Calculated properties

We ran r2SCAN+rVV10 on a free-standing (001) film of 6 cation layers cut from monoclinic (P21/c) ZrO2 (at -3% biaxial strain, bare) (remark: not checked against measurements; the k-mesh can miss a band edge) and found that its VBM depth below the mean vacuum level of the two faces is 7.66 eV, its mean electron affinity of the two faces is 3.54 eV and its theoretical band gap (counting any surface states) is 4.12 eV.
We ran one-shot HSE06 on r2SCAN+rVV10 orbitals and geometries on a free-standing (010) film of 6 cation layers cut from antipolar orthorhombic (Pbca) HfO2 (indexed on a 10.0 × 5.2 × 5.0 Å cell, at +3% biaxial strain, bare) (remark: not checked against measurements; the k-mesh can miss a band edge) and found that its VBM depth below the mean vacuum level of the two faces is 9.07 eV, its mean electron affinity of the two faces is 3.30 eV and its theoretical band gap (counting any surface states) is 5.77 eV.
When an unsupported (010) nanosheet comprising 3 cationic layers of m-Hf0.5Zr0.5O2 (P21/c) (Hf and Zr in alternate planes, bare) is calculated with HSE06 on r2SCAN+rVV10 geometries (remark: not checked against measurements; it may have no barrier to the lower form; only metastable; the k-mesh can miss a band edge), the IE (higher-E_vac face) is 8.36 eV, the ionization energy of the surface with the lower vacuum level is 8.03 eV, the EA (higher-vacuum-level surface) is 3.21 eV, the electron affinity χ at the face with the lower vacuum level is 2.87 eV and the theoretical band gap (counting any surface states) is 5.16 eV.